Simulation summary

## phosphorus-doped tetragonal Hf₀.₅Zr₀.₅O₂ (P42/nmc), 12.5% of cation sites occupied by P, with compensating vacancies on 3.12% of cation sites, zero pressure, one Zr₁₄Hf₁₃P₄O₆₄ SQS
r2SCAN+rVV10 results
remark: not checked against measurements; the tetragonal cell is distorted, and is tetragonal only on average
B_VRH: 170 GPa
Hill-averaged shear modulus: 45 GPa